Al5 Cu1 La1 (P4/mmm, No. 123)
functional: r2SCAN
interband imaginary permittivity ε″ at 3 eV: 16
interband imaginary permittivity ε″ at 5 eV: 6.3

Ga3 Ir4 Nb1 Y2 (P-4m2, No. 115)
functional: r2SCAN
interband imaginary permittivity ε″ at 0.5 eV: 43
interband imaginary permittivity ε″ at 0.75 eV: 39
interband imaginary permittivity ε″ at 1 eV: 29
interband imaginary permittivity ε″ at 1.25 eV: 23
interband imaginary permittivity ε″ at 1.5 eV: 26
interband imaginary permittivity ε″ at 2 eV: 18

Fe2 O9 Sr3 Ti1 (P-3m1, No. 164)
functional: r²SCAN+U
interband imaginary permittivity ε″ at 3 eV: 6.3
interband imaginary permittivity ε″ at 5 eV: 3.6

Mn2 V9 (C2/m, No. 12)
functional: r2SCAN
interband imaginary permittivity ε″ at 0.5 eV: 89
interband imaginary permittivity ε″ at 0.75 eV: 46
interband imaginary permittivity ε″ at 1 eV: 37
interband imaginary permittivity ε″ at 1.25 eV: 33
interband imaginary permittivity ε″ at 1.5 eV: 31
interband imaginary permittivity ε″ at 2 eV: 30

Ge2 V1 (I4/mcm, No. 140)
functional: r2SCAN
interband imaginary permittivity ε″ at 0.5 eV: 44
interband imaginary permittivity ε″ at 0.75 eV: 48
interband imaginary permittivity ε″ at 1 eV: 48
interband imaginary permittivity ε″ at 1.25 eV: 32
interband imaginary permittivity ε″ at 1.5 eV: 26
interband imaginary permittivity ε″ at 2 eV: 28

N1 Sc1 Y2 Zn1 (P4/mmm, No. 123)
functional: r2SCAN
interband imaginary permittivity ε″ at 0.5 eV: 12
interband imaginary permittivity ε″ at 0.75 eV: 17
interband imaginary permittivity ε″ at 1 eV: 17
interband imaginary permittivity ε″ at 1.25 eV: 15
interband imaginary permittivity ε″ at 1.5 eV: 16
interband imaginary permittivity ε″ at 2 eV: 16

BaIr2Zn2B (P4/mmm)
functional: r2SCAN
interband imaginary permittivity ε″ at 3 eV: 14
interband imaginary permittivity ε″ at 5 eV: 6.7

Au1 In1 Pd6 (P-6m2, No. 187)
functional: r2SCAN
interband imaginary permittivity ε″ at 0.5 eV: 71
interband imaginary permittivity ε″ at 0.75 eV: 56
interband imaginary permittivity ε″ at 1 eV: 41
interband imaginary permittivity ε″ at 1.25 eV: 28
interband imaginary permittivity ε″ at 1.5 eV: 22
interband imaginary permittivity ε″ at 2 eV: 16

Al1 Li1 Pd3 (Cmcm, No. 63)
functional: r2SCAN
interband imaginary permittivity ε″ at 3 eV: 10
interband imaginary permittivity ε″ at 5 eV: 4.7

Cu2 Ge1 Nb2 Si1 (P4mm, No. 99)
functional: r2SCAN
interband imaginary permittivity ε″ at 3 eV: 18
interband imaginary permittivity ε″ at 5 eV: 9.3

Al1 Ni1 Zr2 (P21/m, No. 11)
functional: r2SCAN
interband imaginary permittivity ε″ at 0.5 eV: 71
interband imaginary permittivity ε″ at 0.75 eV: 50
interband imaginary permittivity ε″ at 1 eV: 36
interband imaginary permittivity ε″ at 1.25 eV: 30
interband imaginary permittivity ε″ at 1.5 eV: 24
interband imaginary permittivity ε″ at 2 eV: 21

B5 Ir3 Mo2 (Imm2, No. 44)
functional: r2SCAN
interband imaginary permittivity ε″ at 0.5 eV: 68
interband imaginary permittivity ε″ at 0.75 eV: 43
interband imaginary permittivity ε″ at 1 eV: 35
interband imaginary permittivity ε″ at 1.25 eV: 36
interband imaginary permittivity ε″ at 1.5 eV: 31
interband imaginary permittivity ε″ at 2 eV: 23

Pt2Ag4Au3 (P-1)
functional: r2SCAN
interband imaginary permittivity ε″ at 0.5 eV: 57
interband imaginary permittivity ε″ at 0.75 eV: 30
interband imaginary permittivity ε″ at 1 eV: 19
interband imaginary permittivity ε″ at 1.25 eV: 18
interband imaginary permittivity ε″ at 1.5 eV: 17
interband imaginary permittivity ε″ at 2 eV: 14

Ca3 Ga3 Zn1 (C2/m, No. 12)
functional: r2SCAN
interband imaginary permittivity ε″ at 3 eV: 9.4
interband imaginary permittivity ε″ at 5 eV: 5.3

La4 N5 Ti1 (I4, No. 79)
functional: r2SCAN
interband imaginary permittivity ε″ at 0.5 eV: 13
interband imaginary permittivity ε″ at 0.75 eV: 4.0
interband imaginary permittivity ε″ at 1 eV: 1.3
interband imaginary permittivity ε″ at 1.25 eV: 1.9
interband imaginary permittivity ε″ at 1.5 eV: 2.5
interband imaginary permittivity ε″ at 2 eV: 2.6

Cd1 O6 Pu1 Rb2 (Fm-3m, No. 225)
functional: r2SCAN
interband imaginary permittivity ε″ at 0.5 eV: 5.1
interband imaginary permittivity ε″ at 0.75 eV: 6.5
interband imaginary permittivity ε″ at 1 eV: 1.1
interband imaginary permittivity ε″ at 1.25 eV: 0.08
interband imaginary permittivity ε″ at 1.5 eV: 0.31
interband imaginary permittivity ε″ at 2 eV: 0.44